DFT results

monoclinic CuWS4 (space group P2/c), at 4 GPa | PET-MAD-S 1.6 (machine-learned potential) | V/N 17.2 A^3/atom
monoclinic C6HF2N3O6 (space group C2) | r2SCAN+rVV10 | V/N 12.1 A^3/atom
rhombohedral BaNiCl6 (space group R-3m), at 1 GPa | BEEF-vdW | V/N 25.3 A^3/atom
rhombohedral MoZnO2 (space group R-3m) | DFT-PBEsol | V/N 11.5 A^3/atom
Ag2Cu3 (space group I4/mmm) | PET-MAD-S 1.6 (machine-learned potential) | V/N 13.8 A^3/atom
rhombohedral Cr3Te4 (space group R-3) | HISS | V/N 22.4 A^3/atom
tetragonal FePt3Ni12 (space group P4/mmm), at 2 GPa | DFT-PBEsol | V/N 11.3 A^3/atom
orthorhombic ZrCoSi3 (space group Cmmm) | DFT-HSE06 | V/N 14.7 A^3/atom
orthorhombic La4Ir3Zn (space group Pmm2) | DFT-r2SCAN | V/N 24.7 A^3/atom
Ga3AlPAs3 (space group Pmm2), -3% uniaxial strain along [100] | PET-OMat-S (machine-learned potential) | V/N 22.6 A^3/atom
tetragonal MgGeTe2 (space group P4/mmm) | DFT-HSE06 | V/N 26.2 A^3/atom
orthorhombic GaAl3P4 (space group Pmm2), +0.75% biaxial strain in the (100) plane | GFN1-xTB (tight binding) | V/N 21.9 A^3/atom